derived from a search for surface states (r2SCAN) gives tetragonal ZnInGaP$_4$H$_4$ [I$\bar{4}$] a share of the crystal's semilocal gap that the face keeps of 96 %. derived from a search for surface states (r2SCAN) gives tetragonal Cu$_3$Al$_3$Si$_5$P$_8$Se$_4$ [I$\bar{4}$] a share of the crystal's semilocal gap that the face keeps of 100 %. derived from a search for surface states (r2SCAN+rVV10) predicts that In3AsSe3 [R3m] (remark: a learned potential puts a cut that couldn't be used 0.09 J/m² lower) has a share of the crystal's semilocal gap that the face keeps of 0.00 %. derived from a search for surface states (r2SCAN+rVV10) predicts that monoclinic Al$_3$AsS$_3$ [Pc] has a share of the crystal's semilocal gap that the face keeps of 94 %. derived from a search for surface states (r2SCAN) predicts that Ba2Al(PO4)2(OH) [P21/m] has a share of the crystal's semilocal gap that the face keeps of 75 %. derived from a search for surface states (r2SCAN) gives rhombohedral GaAl$_3$O$_6$ [R$\bar{3}$] a share of the crystal's semilocal gap that the face keeps of 76 %. derived from a search for surface states (r2SCAN) predicts that cubic Mg$_4$B$_6$O$_{13}$ [I$\bar{4}$3m] has a share of the crystal's semilocal gap that the face keeps of 94 %. derived from a search for surface states (r2SCAN) predicts that monoclinic MgZn$_5$BeAl$_{10}$GeO$_{24}$ [Cm] (remark: may differ on a face or cut of like energy) has a share of the crystal's semilocal gap that the face keeps of 75 %. derived from a search for surface states (r2SCAN+rVV10) predicts that orthorhombic MgBe$_2$Te$_3$ [Cmc2$_1$] (remark: may differ on a face or cut of like energy) has a share of the crystal's semilocal gap that the face keeps of 94 %. derived from a search for surface states (r2SCAN) predicts that zinc-blende BeSe has a share of the crystal's semilocal gap that the face keeps of 91 %. derived from a search for surface states (r2SCAN) predicts that SrSi4O9 [C2] has a share of the crystal's semilocal gap that the face keeps of 95 %. derived from a search for surface states (r2SCAN) predicts that rhombohedral LuYO$_3$ [R$\bar{3}$] has a share of the crystal's semilocal gap that the face keeps of 77 %. derived from a search for surface states (r2SCAN) gives orthorhombic MgAl$_2$As$_2$Te [Cmc2$_1$] a share of the crystal's semilocal gap that the face keeps of 89 %. derived from a search for surface states (r2SCAN) gives triclinic Al$_2$Ge$_3$O$_9$ [P$\bar{1}$] (remark: may differ on a face or cut of like energy) a share of the crystal's semilocal gap that the face keeps of 63 %. derived from a search for surface states (r2SCAN+rVV10) predicts that Cu2MgSiSe3S [Pmn21] has a share of the crystal's semilocal gap that the face keeps of 100 %. derived from a search for surface states (r2SCAN+rVV10) gives orthorhombic Ga$_3$PSe$_3$ [C222$_1$] a share of the crystal's semilocal gap that the face keeps of 99 %. derived from a search for surface states (r2SCAN) predicts that monoclinic Sr$_2$BiGaO$_6$ [P2$_1$/c] (remark: may differ on a face or cut of like energy; a learned potential puts a cut that couldn't be used 0.18 J/m² lower) has a share of the crystal's semilocal gap that the face keeps of 43 %. derived from a search for surface states (r2SCAN+rVV10) predicts that orthorhombic CuAlTe$_2$ [Pmc2$_1$] has a share of the crystal's semilocal gap that the face keeps of 100 %. derived from a search for surface states (r2SCAN) gives trigonal SrMg$_2$As$_2$ [P$\bar{3}$m1] a share of the crystal's semilocal gap that the face keeps of 100 %. derived from a search for surface states (r2SCAN) predicts that cubic RaH$_2$ [Fm$\bar{3}$m] has a share of the crystal's semilocal gap that the face keeps of 97 %. derived from a search for surface states (r2SCAN) predicts that orthorhombic AgGaAl$_2$P$_2$S$_2$ [Pmc2$_1$] has a share of the crystal's semilocal gap that the face keeps of 98 %. derived from a search for surface states (r2SCAN) predicts that tetragonal LuAsO$_4$ [I4$_1$/amd] has a share of the crystal's semilocal gap that the face keeps of 90 %. derived from a search for surface states (r2SCAN) gives BeSi4O9 [C2] (remark: may differ on a face or cut of like energy) a share of the crystal's semilocal gap that the face keeps of 60 %. derived from a search for surface states (r2SCAN) gives orthorhombic MgZnAl$_2$GeTe$_3$ [Pmc2$_1$] a share of the crystal's semilocal gap that the face keeps of 100 %.